{"compound": "ordered Cd0.25Hg0.75Te", "space_group": "R3m", "system": "(11-20)-oriented surface, 11.5 Å slab", "method": "hybrid DFT (HSE06)", "electron affinity [eV]": 4.2}
{"compound": "GeO2", "system": "(001) film, about 10 Å thick, with S for the outermost O", "method": "HISS", "electron affinity [eV]": 4.6}
{"compound": "NaSnBr3", "system": "two-dimensional crystal", "method": "vdW-DF3-opt1", "electron affinity [eV]": 4.2}
{"compound": "CuBiO3", "space_group": "Pnma", "system": "(100) surface, 6.6 Å film", "method": "HISS", "remark": "doubtful", "electron affinity [eV]": 5.8}
{"compound": "LiO3", "space_group": "Imm2", "system": "(100) surface, 5.4 Å film", "method": "DFT (r2SCAN)", "electron affinity [eV]": 4.9}
{"compound": "Ge8SeS3Te4", "system": "sheet", "method": "DFT (LDA)", "remark": "doubtful", "electron affinity [eV]": 3.8}
{"compound": "Hf2TiS5Se", "space_group": "Cm", "system": "two-dimensional crystal, 3 monolayers", "method": "r2SCAN+D3(BJ)", "electron affinity [eV]": 5.6}
{"compound": "Sc2O2ClBr", "system": "Te substituting for Br in a sheet, 1 in 4", "method": "r2SCAN+D3(BJ)", "remark": "doubtful", "electron affinity [eV]": 6.0}
{"compound": "Cs2PdI2Cl4", "space_group": "I4/mmm", "system": "(100)-oriented surface, 8.0 Å slab", "method": "DFT (r2SCAN)", "electron affinity [eV]": 5.1}
{"compound": "ordered SnS0.5Se1.5", "space_group": "R-3m", "system": "two-dimensional crystal, 2 monolayers", "method": "r2SCAN+D3(BJ)", "electron affinity [eV]": 5.5}
{"compound": "SrTiN2", "system": "(100) thin film, ~10 Å thick", "method": "DFT (LDA)", "electron affinity [eV]": 2.5}
{"compound": "CsKAgSb", "space_group": "Ama2", "system": "(110)-oriented surface, 5.1 Å slab", "method": "DFT (r2SCAN)", "electron affinity [eV]": 1.9}
{"compound": "ordered CdS0.75Te0.25", "space_group": "Cm", "system": "(010)-oriented surface, 6.4 Å slab", "method": "DFT (r2SCAN)", "electron affinity [eV]": 3.8}
{"compound": "Y3Sc2AlN6", "space_group": "C2/m", "system": "(010)-oriented surface, 14.7 Å slab", "method": "hybrid DFT (HSE06)", "electron affinity [eV]": 1.9}
{"compound": "NiTaO4", "space_group": "I41md", "system": "(110)-oriented surface, 9.3 Å slab", "method": "hybrid DFT (HSE06)", "electron affinity [eV]": 6.8}
{"compound": "TlCO2H", "space_group": "Pnna", "system": "(001)-oriented surface, 11.7 Å slab", "method": "DFT-PBEsol", "electron affinity [eV]": 3.3}
{"compound": "AgAlS2", "space_group": "Pna21", "system": "(010) surface, 11.8 Å film", "method": "DFT (LDA)", "electron affinity [eV]": 4.3}
{"compound": "Al2CS", "space_group": "I-42d", "system": "(110)-oriented surface, 10.6 Å slab", "method": "hybrid DFT (HSE06)", "electron affinity [eV]": 3.5}
{"compound": "SrBiO3", "system": "(11-20) thin film, thickness t ≈ 12 Å (ordered-cell indices), Se substitution at the outermost O sites", "method": "hybrid DFT (HSE06)", "electron affinity [eV]": 5.0}
{"compound": "Pb4SnSSe4", "space_group": "I4/m", "system": "(110)-oriented surface, 13.5 Å slab", "method": "DFT (LDA)", "electron affinity [eV]": 4.0}
{"compound": "Zn2SnSiN4", "space_group": "Pmn21", "system": "(010) surface, 11.2 Å film", "method": "DFT-PBEsol", "electron affinity [eV]": 4.2}
{"compound": "AlOCl", "system": "neutral Cl vacancy (V_Cl) in a sheet, 24-site supercell", "method": "hybrid DFT (HSE06)", "remark": "doubtful", "electron affinity [eV]": 4.1}
{"compound": "AgGaP2Se6", "space_group": "P-31c", "system": "two-dimensional crystal, 2 monolayers", "method": "optPBE-vdW", "electron affinity [eV]": 5.0}
{"compound": "NaAlF4", "space_group": "Cmcm", "system": "(110)-oriented surface, 3.5 Å slab", "method": "hybrid DFT (HSE06)", "electron affinity [eV]": 1.7}
{"compound": "SrScCuSeTe2", "space_group": "Cmcm", "system": "(110)-oriented surface, 7.9 Å slab", "method": "TM", "electron affinity [eV]": 3.6}
{"compound": "Cs2AgVS4", "space_group": "Fddd", "system": "(010)-oriented surface, 10.5 Å slab", "method": "DFT (r2SCAN)", "electron affinity [eV]": 3.9}
{"compound": "SrBi2O6", "space_group": "P63/mcm", "system": "(10-11)-oriented surface, 6.6 Å slab", "method": "DFT (r2SCAN)", "electron affinity [eV]": 5.7}
{"compound": "MgSe2", "space_group": "C2/m", "system": "(010)-oriented surface, 8.9 Å slab", "method": "DFT (r2SCAN)", "electron affinity [eV]": 4.7}
{"compound": "Na4TlI5", "space_group": "Immm", "system": "(010) surface, 13.2 Å film", "method": "DFT-PBEsol", "electron affinity [eV]": 2.1}
{"compound": "BaMgBiH", "space_group": "P4/nmm", "system": "(100)-oriented surface, 9.4 Å slab", "method": "hybrid DFT (HSE06)", "electron affinity [eV]": 2.0}
{"compound": "Sr2SeBr2", "space_group": "R-3m", "system": "two-dimensional crystal, 1-layer", "method": "DFT (r2SCAN)", "electron affinity [eV]": 3.0}
{"compound": "Rb2LiCrBr6", "space_group": "P-3m1", "system": "(10-10)-oriented surface, 12.6 Å slab", "method": "MS1", "electron affinity [eV]": 3.3}